First-principles data

We ran transition-state theory on r2SCAN+rVV10 on the reaction Si-Si + HF → Si-F + H-Si of one molecule with one Si-Si bond in hydrogenated amorphous silicon carbide (SiC:H) with 42% H (modelled as Si40C44H60) (at one 2.4 Å bond picked for a low transition state, with the attacked Si bonded to 3 C and 1 Si, and the leaving Si to 3 C and 1 Si at angles of 96°, 101° and 118° to the bond) (remark: not checked against measurements; the glass is a bond-switching model; other bonds change too; no tunnelling or back reaction) and found that its log10 of the frequency factor in s⁻¹ at 900 °C, zero-point term included is 12.3.